Simulation summary

## MoSi₂ (No. 139), decohesion at a (001) layer of arsenic atoms substituting for silicon, C11b-type structure, As coverage 2.44 nm⁻² (1 per 4 in-plane primitive cells), neutral supercell, cut across a 1.33 Å interplanar gap, both faces Si-terminated
r2SCAN results
traction at a rigid opening displacement of 0.25 Å: 25.5 GPa
traction at a rigid opening displacement of 0.45 Å: 32.0 GPa
traction at a rigid opening displacement of 0.56 Å: 32.8 GPa
traction at a rigid opening displacement of 0.65 Å: 32.4 GPa
traction at a rigid opening displacement of 0.9 Å: 28.1 GPa
traction at a rigid opening displacement of 1.4 Å: 14.9 GPa

## Mo (No. 229), decohesion at a (100) layer of germanium atoms substituting for molybdenum, 2.52 Ge atoms/nm² (1 per 4 primitive surface cells), charge-neutral supercell, cleaved between atomic layers 1.58 Å apart
r2SCAN results
remark: r2SCAN probably overstates the clean faces' magnetism
traction at a rigid opening displacement of 2.2 Å: 10.8 GPa

## Re (No. 194), cleavage along the (0001) plane, cleaved between atomic layers spaced 2.23 Å apart
r2SCAN results
remark: in r2SCAN the structure is unstable, or nearly so, even before it's strained
traction at a rigid opening displacement of 0.15 Å: 24.4 GPa
traction at a rigid opening displacement of 0.3 Å: 37.9 GPa
traction at a rigid opening displacement of 0.45 Å: 43.5 GPa
traction at a rigid opening displacement of 0.54 Å: 44.3 GPa
traction at a rigid opening displacement of 0.6 Å: 44.0 GPa
traction at a rigid opening displacement of 0.8 Å: 39.9 GPa

## Cu₃Pd (No. 221), cleavage along the (100) plane, L1₂, split between a pure Cu plane and a mixed Cu+Pd plane 1.84 Å apart
r2SCAN results
traction at a rigid opening displacement of 1.4 Å: 13.1 GPa
traction at a rigid opening displacement of 1.9 Å: 7.17 GPa
traction at a rigid opening displacement of 2.6 Å: 2.88 GPa
traction at a rigid opening displacement of 3.6 Å: 0.64 GPa